{"compound": "ordered AlP0.5Sb0.375As0.125", "space_group": "R3m", "method": "DFT-PBEsol", "me* [m0]": 0.33}
{"compound": "ordered CdSe0.5Te0.5", "space_group": "P4/mmm", "method": "DFT-r2SCAN", "remark": "without LO-TO splitting", "maximum zone-center phonon frequency (no LO-TO splitting) [cm^-1]": 139}